1. CdPbPAs (space group #24): r2SCAN meta-GGA heat of formation -0.02 eV atom⁻¹